With DFT (LDA), we obtain for the (100) surface of stishovite (SiO2) (space group P42/mnm) (16.9 Å film) (remark: doubtful: it includes the strain energy of another functional's geometry) a surface energy per unit area of 1.6 J m-2. Experiment gives SiO2 (amorphous) a mean surface energy of 0.259 J/m² (296 K, surface in air, HF solution calorimetry). With r2SCAN+D3(BJ), we obtain for the Sn_Bi defect in orthorhombic BiSbSe3 (12.5% Sn-doped) a unit-cell parameter a of 11.95 Å, a cell length b of 4.048 Å, a cell parameter along the c axis of 11.49 Å, a mean distance between the dopant and its 7 nearest neighbours of 3.045 Å and a ΔV_atom/V_atom of -0.346 %. Calculations on the ordered NbAs0.5P0.5(010) surface (space group Imm2, No. 44) (slab thickness = 5.1 Å) with DFT-PBEsol yield a mean NN distance of 2.496 Å, a z_max − z_min of the slab's atomic positions of 3.396 Å and a shortest interatomic distance of 2.445 Å. With EAM (force field), we obtain for Pd2NiPt2 (space group Cm, No. 8) a mean atomic volume of 14 Å³/atom. Calculations on the neutral Sn_S defect (site 2 of 3) in ordered SnS1.5Te0.5 (space group P3m1, No. 156) (supercell size: 24 atoms) with PBE+D3(BJ) yield a density of states N(E) averaged over approximately EF ± 0.4 eV of 0.405 states/eV per atom. Calculations on a film with its surfaces parallel to the (11-20) planes of AlAg (ca. 9 Å thick) with revPBE+D3 yield a work function Φ of 4.0 eV. Calculations on Nb2Co2SnPb (space group P-4m2) with DFT-PBE (remark: doubtful: it includes the strain energy of another functional's geometry) yield an E_mix (ref. NbCoSn and NbCoPb, both F-43m) of 1.372 meV/atom. Calculations on the B2 RhY(110) surface (slab thickness = 4.8 Å) with DFT-PBEsol yield a mean NN distance of 2.743 Å, a z_max − z_min of the slab's atomic positions of 2.532 Å and a shortest interatomic distance of 2.743 Å. Calculations on the Sn2AuPt(11-20) surface (space group P-3m1, No. 164) (slab thickness = 8.6 Å) with DFT-r2SCAN yield a density of states N(E) averaged over approximately EF ± 0.2 eV of 0.592 states/eV per atom. Calculations on a 2D sheet of BiSbTeSe2 with PET-OMat-S (machine-learned potential) yield a formation enthalpy of -0.3 eV/atom. Calculations on a neutral Sn vacancy in SnGeSSe (space group R3m) (28-atom cell) with DFT (LDA) (remark: doubtful: it relaxed to a cell whose proportions differ from the given one's by over 8%) yield a computed highest occupied to lowest unoccupied eigenvalue gap of 0.000 eV. With DFT-r2SCAN, we obtain for TiSiGe (space group P2/c) a formation enthalpy of -0.4 eV/atom. With PBE+D3, we obtain for the AlAg2Mg(110) surface (space group Fm-3m, No. 225) (slab thickness = 6.9 Å) a work function Φ of 4.3 eV. Calculations on the neutral V_Pd defect in hcp Pd (space group P6_3/mmc, No. 194) (supercell size: 36 atoms) with DFT-PBEsol yield a mean radial displacement of the defect's first coordination shell (positive outward) of -0.047 Å and a largest displacement of a host atom of 0.053 Å. Calculations on the (100) surface of SiSn (space group Pmm2) (6.4 Å film, hydrogen-capped) with DFT-HSE06 yield an EA of 3.1 eV. Calculations on the CuPt-ordered GaAs0.5Sb0.5(11-20) surface (slab thickness = 8.5 Å) with PBE+D3(BJ) yield an ionization energy of 4.7 eV. With DFT-PBE, we obtain for NiCoGe2 (space group Pmc2_1, No. 26) a mean atomic volume of 13 Å³/atom. Calculations on TaTiSi2 (space group Immm, No. 71) with DFT-PBE yield a mean atomic volume of 15 Å³/atom. With DFT-r2SCAN, we obtain for the neutral Pd_i defect in AuCu3-type Pd3La (supercell size: 32 atoms) (remark: doubtful) a density of states N(E) averaged over approximately EF ± 0.4 eV of 0.254 states/eV per atom. With DFT-HSE06, we obtain for the neutral V_S defect (site 3 of 4) in ordered In0.25Ga0.75S (space group P3m1, No. 156) (supercell size: 32 atoms) a computed max. energy gap near EF of 0.941 eV and a computed highest occupied to lowest unoccupied eigenvalue gap of 0.941 eV. With DFT (LDA), we obtain for the neutral V_N defect (next to 3 Si) in ordered Ge1.5Si1.5N4 (space group P-6, No. 174) (28-site supercell, all Δμ = 0 relative to the elemental phases) (remark: doubtful: it includes the strain energy of another functional's geometry) a defect formation energy of 6.0 eV. With DFT-PBE, we obtain for the rutile WO2(100) surface (slab thickness = 7.5 Å) a surface energy per unit area of 1.5 J m-2. Calculations on ordered Zr0.5Ti0.5O2 (space group I-4m2, No. 119) with r2SCAN+D3(BJ) yield a mean atomic volume of 13 Å³/atom. With DFT-PBE, we obtain for a sheet of Ge4H (with Br for the outermost H) a computed band gap Eg of 0.0 eV. With DFT-r2SCAN, we obtain for a 2D sheet of ordered PtSe1.75Te0.25 (remark: doubtful) an ionization energy of 5.8 eV. Calculations on Sb substituting for Pt (next to 2 S and 4 Se) in PtSSe (space group C2/m) (12.5% Sb) with PBE+D3(BJ) yield a unit-cell parameter a of 11.76 Å, a cell length b of 3.672 Å, a cell parameter along the c axis of 6.371 Å, a mean distance between the dopant and its 6 nearest neighbours of 2.652 Å and a ΔV_atom/V_atom of 3.606 %. Calculations on the orthorhombic RuSrO3(001) surface (slab thickness = 5.5 Å) with DFT-PBEsol yield a mean NN distance of 2.019 Å, a z_max − z_min of the slab's atomic positions of 5.013 Å and a shortest interatomic distance of 1.856 Å. With RPBE, we obtain for the (110) surface of Mg2AuCd (space group Fm-3m) (7.1 Å film) a work function Φ of 3.9 eV. With DFT-PBE, we obtain for the ordered Hf0.5Zr0.5O2(110) surface (space group I4_1/a, No. 88) (slab thickness = 5.4 Å) (remark: doubtful: it includes the strain energy of another functional's geometry) a surface energy per unit area of 1.6 J m-2. With DFT (LDA), we obtain for the ordered Sn0.5Ge0.5(11-20) surface (space group P6_3/mmc, No. 194) (slab thickness = 4.1 Å) a density of states N(E) averaged over approximately EF ± 0.2 eV of 0.631 states/eV per atom. With DFT-PBE, we obtain for the NiPdGe(100) surface (space group P4/nmm, No. 129) (slab thickness = 9.1 Å) a mean NN distance of 2.410 Å, a z_max − z_min of the slab's atomic positions of 7.366 Å and a shortest interatomic distance of 2.349 Å. Calculations on a 2D sheet of BiSbSTe2 (space group R3m, No. 160) (number of layers: 2) with DFT (LDA) (remark: doubtful) yield an EA of 4.4 eV.